| Compound | Symmetry | experiment | Method | Remark | Formation energy [eV per atom] |
|---|---|---|---|---|---|
| AlBNSb | P3m1, #156 | - | SevenNet-l3i5 (machine-learned potential) | doubtful: it includes the strain energy of another functional's geometry | 0.16 |
| HfSn | Pm-3m, #221 | - | GGA-PBEsol | - | -0.16 |
| RuAl2 | I4/mmm | - | DFT-LDA | doubtful: it includes the strain energy of another functional's geometry | -0.67 |
| kotoite (Mg<sub>3</sub>B<sub>2</sub>O<sub>6</sub>) | - | - | GGA-PBE | - | -2.67 |
| beta-germanium(IV) nitride | P6<sub>3</sub>/m, #176 | Ge3N4 (phase not stated): formation enthalpy -65.3 kJ/mol (298 K) | GGA-PBE | doubtful: it includes the strain energy of another functional's geometry | -0.03 |
| Fe<sub>2</sub>CoMnNi<sub>4</sub> | Pmmm, #47 | - | optB88-vdW | doubtful: it includes the strain energy of another functional's geometry | -0.01 |
| Mn<sub>2</sub>OSe | R-3m, #166 | - | GGA-PBEsol | doubtful | -0.68 |
| TiMo<sub>2</sub>NiSi<sub>4</sub> | Pm, #6 | - | r2SCAN+rVV10 | doubtful: it includes the strain energy of another functional's geometry | -0.37 |